Computed values

Crystal & System & Functional & Remark & (+4/+2) charge transition level above the VBM of amorphous HfO2 [eV] \\
\hline
V_O–2H complex near the interface of a-HfO2 on a-SiO2 & distance from interface 1 into the amorphous HfO2: 0.3 Å & HISS & one site in one model; the passivant doesn't stay bonded at the defect; a nearby site is lower; a lower state of another sort isn't counted; an unsure charge correction; the same calculation in HSE06 missed its lab check & 2.83 \\